Computed values

C15H15N3OS [P-1]; r2SCAN+rVV10; minimum C–S interatomic distance: 1.68 angstrom
C20H22CdN8O6 [P-1]; r2SCAN+rVV10; minimum C–H interatomic distance: 1.08 angstrom; minimum C–N interatomic distance: 1.17 angstrom; minimum O–N interatomic distance: 1.23 angstrom; minimum C–O interatomic distance: 1.25 angstrom; minimum Cd–N interatomic distance: 2.26 angstrom